Computed values

1. monoclinic Hf3SnS8 (P2/m, No. 10), two-dimensional structure, 2 layers: rev-vdW-DF2 calculated E_g 0.8 eV
2. monoclinic Ni7In3 (010) surface (C2/m, No. 12), 5.7 Å film: HSE calculated E_g 0.0 eV
3. rhombohedral Po (0001) surface (R-3m, No. 166), 12.6 Å film: HSE calculated E_g 0.0 eV; vs experiment: bulk Po (β, simple rhombohedral, R-3m): band gap = 0 eV (metallic, no gap)
4. tetragonal Ti4RhAg (110) surface (P4/mmm, No. 123), 6.4 Å film: HSE calculated E_g 0.0 eV
5. FeNb2O6 (C2/m), (001) surface, 17.9 Å film: HSE calculated E_g 3.0 eV; vs experiment: bulk FeNb2O6 (columbite, Pbcn): optical gap = 2.08 eV (Fe2+ to Nb5+ charge-transfer transition)
6. monoclinic Cu4ZnAl (010) surface (C2/m, No. 12), 5.2 Å film: HSE calculated E_g 0.0 eV
7. Ca3La2 (R-3m), (11-20) surface, 3.7 Å film: HSE calculated E_g 0.0 eV
8. TaRh6Pt5 (Cmmm): r2SCAN+SOC calculated E_g 0.0 eV